DFT results

Compound; Symmetry; System; Theory; Average DOS within approximately ±0.4 eV of the Fermi level [states/eV per atom]
SnSi6C2Ge5; No. 160; at 4.5 GPa; GFN1-xTB (tight binding); 0.114